Simulation summary

Calculations on an O-for-Se substitution ($\mathrm{O_{Se}}$) in rhombohedral Bi$_2$Se$_3$ [R$\bar{3}$m] (on the 6c site with 3 Bi neighbours at a mean 2.85 Å) with DD-RSH-CAM yield a nearest-neighbor O-Bi distance (charge state 0) of 2.27 Å and an off-centre displacement of the O atom at charge 0 of 0.94 Å.